DFT results

With r²SCAN, we obtain for W at the Σ3 (112) symmetric tilt boundary with a [1-10] tilt axis in fcc copper (1.6 solute atoms per nm²) (remark: this method missed its lab check) a segregation energy from its most stable site in bulk Cu (negative if bound) (most stable site) of -0.21 eV. Calculations on Ru diffusion along the Cu(111)/N-terminated WC-type TaN(0001) coincidence interface (matched at 4:3 surface cells, rotated by 30°, TaN strained by -0.6% and -0.6%) with RPBE (remark: the same calculation in r2SCAN missed its lab check; an idealized interface) yield a segregation energy from its most stable site in bulk Cu (negative if bound) of -0.25 eV.